DFT results

A Zn atom (bonded to 4 O at 1.97 to 2.07 Å) in amorphous InGaZnO4 cooled from the melt at 3 K/ps (undefected host, quenched structure no. 1) was studied in r2SCAN (remark: such values missed their lab check; a learned potential made the glass), where its C_Q (e²qQ/h) of ⁶⁷Zn equals -15.6 MHz and its asymmetry ηQ of the quadrupole coupling tensor equals 0.60.